Within r2SCAN, Ba₂LaAg₆ in P6/mmm is found to have a spectral extent of optical hyperbolicity of 0.00 eV and an average imaginary part of the interband relative permittivity (800–2500 nm) of 26.
LaMgRu in P6̄2m was studied in r2SCAN, where its spectral extent of optical hyperbolicity equals 0.00 eV and its average imaginary part of the interband relative permittivity (800–2500 nm) equals 50.
Mg₃AgGa₁₂ in P4/mmm was studied in r2SCAN, where its spectral extent of optical hyperbolicity equals 0.00 eV and its average imaginary part of the interband relative permittivity (800–2500 nm) equals 101.
Ca₂PtCu₃Sn₄ in P4̄m2 was studied in r2SCAN, where its spectral extent of optical hyperbolicity equals 0.00 eV and its average imaginary part of the interband relative permittivity (800–2500 nm) equals 34.
Within r2SCAN, AlTi₃N₂ MAX phase is found to have a spectral extent of optical hyperbolicity of 0.00 eV and an average imaginary part of the interband relative permittivity (800–2500 nm) of 40.
BaNiN in P4/mmm was studied in r2SCAN, where its spectral extent of optical hyperbolicity equals 0.71 eV and its average imaginary part of the interband relative permittivity (800–2500 nm) equals 5.6.
Within r2SCAN, LaNi2In3 in P6/mmm is found to have a spectral extent of optical hyperbolicity of 0.00 eV and an average imaginary part of the interband relative permittivity (800–2500 nm) of 41.
Sr₂Pd₄CuSb₃ in P4̄m2 was studied in r2SCAN, where its spectral extent of optical hyperbolicity equals 0.00 eV and its average imaginary part of the interband relative permittivity (800–2500 nm) equals 22.
Y3IrZn3 in C2/m was studied in r2SCAN, where its spectral extent of optical hyperbolicity equals 0.00 eV and its average imaginary part of the interband relative permittivity (800–2500 nm) equals 38.
YZn₂Al₃ in C2/m was studied in r2SCAN, where its spectral extent of optical hyperbolicity equals 0.00 eV and its average imaginary part of the interband relative permittivity (800–2500 nm) equals 55.
InSn in P4/mmm was studied in r2SCAN, where its spectral extent of optical hyperbolicity equals 0.00 eV and its average imaginary part of the interband relative permittivity (800–2500 nm) equals 55.
Within r2SCAN, Ca₂MgPt₄Ga₃ in P4̄m2 is found to have a spectral extent of optical hyperbolicity of 0.00 eV and an average imaginary part of the interband relative permittivity (800–2500 nm) of 45.
Within r2SCAN, Cu3Si in Pmmm is found to have a spectral extent of optical hyperbolicity of 0.00 eV and an average imaginary part of the interband relative permittivity (800–2500 nm) of 32.
Within r2SCAN, Pd₅AlSi in P4/mmm is found to have a spectral extent of optical hyperbolicity of 0.00 eV and an average imaginary part of the interband relative permittivity (800–2500 nm) of 27.
Within r2SCAN, Ta₃Mo in Pmma is found to have a spectral extent of optical hyperbolicity of 0.00 eV and an average imaginary part of the interband relative permittivity (800–2500 nm) of 41.
Within r2SCAN, LaAuGe₃ in Cmcm is found to have a spectral extent of optical hyperbolicity of 0.07 eV and an average imaginary part of the interband relative permittivity (800–2500 nm) of 34.
PtIn₅ in I4/mcm was studied in r2SCAN, where its spectral extent of optical hyperbolicity equals 0.00 eV and its average imaginary part of the interband relative permittivity (800–2500 nm) equals 62.
Zr₂VRh in P4/mmm was studied in r2SCAN, where its spectral extent of optical hyperbolicity equals 0.00 eV and its average imaginary part of the interband relative permittivity (800–2500 nm) equals 42.
Zr₃NiPdAuZn₃ in P6̄ was studied in r2SCAN, where its spectral extent of optical hyperbolicity equals 0.00 eV and its average imaginary part of the interband relative permittivity (800–2500 nm) equals 33.
Y2Pd4ZnGa3 in P-4m2 was studied in r2SCAN, where its spectral extent of optical hyperbolicity equals 0.00 eV and its average imaginary part of the interband relative permittivity (800–2500 nm) equals 40.
Ti₂Nb₈Rh in C2/m was studied in r2SCAN, where its spectral extent of optical hyperbolicity equals 0.00 eV and its average imaginary part of the interband relative permittivity (800–2500 nm) equals 67.
Within r2SCAN, Sr₆PdAg₅ in Cmmm is found to have a spectral extent of optical hyperbolicity of 0.00 eV and an average imaginary part of the interband relative permittivity (800–2500 nm) of 3.0.
Within r2SCAN, VRhPtZn in P4mm is found to have a spectral extent of optical hyperbolicity of 0.00 eV and an average imaginary part of the interband relative permittivity (800–2500 nm) of 49.
Within r2SCAN, Sc₄Ag₃Ga in P4/mmm is found to have a spectral extent of optical hyperbolicity of 0.00 eV and an average imaginary part of the interband relative permittivity (800–2500 nm) of 24.